Calculated properties

Compound & Space group & Functional & Result \\
\hline
Ti4Fe & I4/m & PBEsol & C33 240.3 GPa; C44 48.41 GPa; ν_VRH 0.328; polycrystalline longitudinal elastic wave velocity vl 6.165 km s⁻¹; polycrystalline shear wave velocity 3.119 km s⁻¹; θD from elastic constants 423.7 K \\
Mg2IrAl3 & P63/mmc & PBEsol & C33 220.6 GPa; C44 59.15 GPa; ν_VRH 0.282; polycrystalline longitudinal elastic wave velocity vl 5.721 km s⁻¹; polycrystalline shear wave velocity 3.153 km s⁻¹; θD from elastic constants 410.2 K \\
CaZn3Al & I4mm & PBEsol & C33 104.5 GPa; C44 41.59 GPa; ν_VRH 0.294; polycrystalline longitudinal elastic wave velocity vl 4.949 km s⁻¹; polycrystalline shear wave velocity 2.672 km s⁻¹; θD from elastic constants 335.9 K \\
AuBi2As & R3m & PBEsol & C33 120.8 GPa; C44 33.21 GPa; ν_VRH 0.379 \\
LaRuIrP2 & P4/nmm & PBEsol & C33 284.6 GPa; C44 90.37 GPa; ν_VRH 0.285; polycrystalline longitudinal elastic wave velocity vl 5.570 km s⁻¹; polycrystalline shear wave velocity 3.054 km s⁻¹; θD from elastic constants 397.6 K \\
VTa2NbC4 & R-3m & PBEsol & C33 571.2 GPa; C44 258.5 GPa; ν_VRH 0.223; polycrystalline longitudinal elastic wave velocity vl 7.538 km s⁻¹; polycrystalline shear wave velocity 4.502 km s⁻¹; θD from elastic constants 678.6 K \\
Ca3ZnAl3Sn2 & P-62m & PBEsol & C33 91.40 GPa; C44 46.84 GPa; ν_VRH 0.224; polycrystalline longitudinal elastic wave velocity vl 5.026 km s⁻¹; polycrystalline shear wave velocity 2.997 km s⁻¹; θD from elastic constants 349.1 K \\
Ir4Al & I4/m & PBEsol & C33 454.5 GPa; C44 197.0 GPa; ν_VRH 0.292; polycrystalline longitudinal elastic wave velocity vl 5.262 km s⁻¹; polycrystalline shear wave velocity 2.851 km s⁻¹; θD from elastic constants 393.2 K \\